Simulation summary

α-cristobalite SiO2(101) with 4.9 Q3 silanols (single Si-OH) per nm², reaction O-Cu(hfac)* + H2 → O-CuH* + Hhfac (co-reactant's ligand exchange; following O-H* + Cu(hfac)2 → O-Cu(hfac)* + Hhfac; the grafted Cu is bonded to one O of the surface), in-plane supercell area 1.63 nm²; r²SCAN+rVV10 (remark: this method missed its lab check on barriers); activation barrier (from the adsorbed state) 1.10 eV; transition-state energy (relative to the separated reactants) 0.88 eV; reverse barrier (from the adsorbed products) 0.04 eV; overall barrier (largest rise from any state to a later one, desorption included) 1.78 eV